DFT results

1. Si3N4 (amorphous, surface NH2: 4.3 nm⁻², surface NH: 4.3 nm⁻²), band of the antisymmetric N-H stretch of NH2 bonded to Si (the higher in wavenumber of 2 such; one mode per cell) at the reacting site before the step N-H* + SiMe3(NMe2) → N-SiMe3* + HNMe2, slab model with a cell area of 1.2 nm²: PBEsol (remark: one small patch, and a learned potential made the glass) bond length averaged over the stretching bonds 1.022 Å